{"formula": "La6As5Se", "sg": "C2/m", "xc": "r²SCAN+rVV10", "second-order elastic constant C46 [GPa]": 20.2}
{"formula": "AgNi3(HPO4)2(PO4)", "sg": "C2/c", "xc": "r²SCAN+U", "absolute difference between majority- and minority-spin VBM energies [eV]": 0.02, "onset of opposite-spin states above the bottom of the conduction band [eV]": 0.35}